{"formula": "CuTa₂Se₆", "sg": "C2/m", "xc": "r²SCAN+rVV10", "electric field gradient (EFG) Vzz at copper nuclei [×10²¹ V/m²]": -0.53, "Cu quadrupolar asymmetry parameter ηQ": 0.63, "Cu quadrupolar coupling constant CQ (absolute value) [MHz]": 2.83, "highest ν_NQR(Cu) [MHz]": 1.51, "electric field gradient (EFG) Vzz at tantalum nuclei [×10²¹ V/m²]": 10.6, "Ta quadrupolar asymmetry parameter ηQ": 0.92}
{"formula": "Ti₄NiAg", "sg": "P4/mmm", "xc": "DFT (r2SCAN)", "modulus of rigidity [GPa]": 55.7, "tensile modulus [GPa]": 146, "Poisson coefficient": 0.31, "theoretical density [g/cm3]": 6.27, "bulk modulus [GPa]": 131, "elastic anisotropy index Aᵁ": 1.0}
{"formula": "KGdHgSe₃", "sg": "Cmcm", "xc": "r²SCAN+rVV10", "magnetic moment [μB/atom]": 0.00}
{"formula": "Rb2K2OI2", "sg": "I4/mmm", "xc": "r²SCAN+rVV10", "mean Bader charge on rubidium atoms [e]": 0.79, "mean Bader charge on potassium atoms [e]": 0.79, "mean Bader charge on oxygen atoms [e]": -1.51, "mean Bader charge on iodine atoms [e]": -0.82}
{"formula": "Ba2Ni5Ge4", "sg": "C2/m", "xc": "DFT (r2SCAN)", "bare conduction-electron plasma energy Ep [eV]": 3.04, "smallest eigenvalue of the unscreened plasma frequency tensor [eV]": 1.92, "lowest plasmon energy ħω_pl [eV]": 12.40, "Q_LSP (−ε′/ε″) at 633 nm": 0.09, "percentage of solar radiation absorbed by an opaque slab [%]": 48, "luminous transmittance T_lum for a 10 nm thin film [%]": 39}
{"formula": "MoGa₃", "sg": "C2/m", "xc": "DFT (r2SCAN)", "average atomic basin volume of molybdenum from Bader analysis [Å3]": 16.9, "average atomic basin volume of gallium from Bader analysis [Å3]": 14.6}
{"formula": "La₂MgPd₄P₃", "sg": "P4̄m2", "xc": "DFT (r2SCAN)", "modulus of rigidity [GPa]": 38.0, "tensile modulus [GPa]": 103, "Poisson coefficient": 0.35, "theoretical density [g/cm3]": 7.37, "bulk modulus [GPa]": 114, "elastic anisotropy index Aᵁ": 0.80}
{"formula": "BiAlO₃", "sg": "R3̄c", "xc": "DFT (r2SCAN)", "NN Al–O separation [Å]": 1.91, "NN Bi–O separation [Å]": 2.37}
{"formula": "La₂AlSn", "sg": "Amm2", "xc": "DFT (r2SCAN)", "DOS(EF) [per eV per atom]": 0.49}
{"formula": "ZrAgAu", "sg": "Imm2", "xc": "DFT (r2SCAN)", "mean Bader charge on zirconium atoms [e]": 1.56, "mean Bader charge on silver atoms [e]": -0.48, "mean Bader charge on gold atoms [e]": -1.08}
{"formula": "Na₃Bi₃PaSe₈", "sg": "R3̄m", "xc": "r²SCAN+rVV10", "energy separation to the next valence band of the same spin [eV]": 1.53}
{"formula": "Tl₄CdF₆", "sg": "R3̄c", "xc": "DFT (r2SCAN)", "number of electrons in occupied 2p states per F atom": 5.7, "VBM-referenced center of mass of the occupied F 2p partial DOS [eV]": -2.56}
{"formula": "WRu₃", "sg": "I4/mmm", "xc": "DFT (r2SCAN)", "remark": "metallic, and in good metals electrons carry most of the heat", "ratio of bulk modulus to shear modulus": 1.91, "speed of longitudinal sound waves [km s⁻¹]": 6.28, "transverse sound velocity [km s⁻¹]": 3.49, "average sound velocity [km s⁻¹]": 3.88, "θ_Debye [K]": 479, "amorphous limit of the lattice thermal conductivity [W/m-K]": 1.3}
{"formula": "Sc₆AgIn₃", "sg": "P2₁/m", "xc": "DFT (r2SCAN)", "NN Sc–Ag separation [Å]": 2.77, "NN Sc–In separation [Å]": 2.96, "nearest-neighbour spacing d(Sc–Sc) [Å]": 3.11}
{"formula": "Au6Zn8Sn", "sg": "R-3", "xc": "DFT (r2SCAN)", "density of states at the Fermi level with spin-orbit coupling [per eV per atom]": 0.23}
{"formula": "V₂MnFe", "sg": "P4/mmm", "xc": "DFT (r2SCAN)", "site-resolved magnetic moment (V) [Bohr magnetons]": -1.86, "site-resolved magnetic moment (Mn) [Bohr magnetons]": 2.90, "site-resolved magnetic moment (Fe) [Bohr magnetons]": 2.65}
{"formula": "ZrCuSiAs-type LaZnAsO", "sg": "P4/nmm", "xc": "DFT (r2SCAN)", "mn* parallel to the (001) plane [m_0]": 0.18, "electron m* (∥ c) [m_0]": 1.2}
{"formula": "C₁₀H₁₀Br₂O₂", "sg": "Cc", "xc": "hybrid DFT (HSE06)", "calculated minimum vertical gap between the valence and conduction bands [eV]": 2.68, "calculated band gap in the presence of spin-orbit coupling [eV]": 2.67}
{"formula": "Ba3MgSb2O9", "sg": "P63/mmc", "xc": "hybrid DFT (HSE06)", "calculated bandgap [eV]": 4.82}
{"formula": "GeWF6", "sg": "R-3", "xc": "r²SCAN+U", "mh (∥ ab) [m_0]": 7.8, "hole eff. mass (c direction) [m_0]": 13}
{"formula": "Ga₂Al₂Sn", "sg": "P4/mbm", "xc": "DFT (r2SCAN)", "imaginary part of the interband dielectric function at 3 eV": 5.6, "imaginary part of the interband dielectric function at 5 eV": 1.1}
{"formula": "Na2Cd3O4", "sg": "C2/m", "xc": "DFT (r2SCAN)", "E_form [eV/atom]": -1.29}
{"formula": "Zr₅AuSb₃", "sg": "P6₃/mcm", "xc": "DFT (r2SCAN)", "plasma frequency ωp [eV]": 2.76, "root mean square (RMS) electron velocity on the Fermi surface [×10⁵ m/s]": 4.05, "ρ0λ product [×10⁻¹⁶ Ω m²]": 27.8, "ħω_p,min [eV]": 2.18, "largest principal plasma frequency [eV]": 3.66, "product of resistivity and electron mean free path along the most favourable axis [×10⁻¹⁶ Ω m²]": 17.0}
{"formula": "KCdCoCl₅", "sg": "C2/c", "xc": "r²SCAN+U+rVV10 shifted to the HSE06 gap", "n(589 nm) nearly ⊥ bc": 1.74, "refractive index n along [010] at λ = 589 nm": 1.76, "index of refraction at 589 nm for light polarized 8° from the c-axis": 1.77}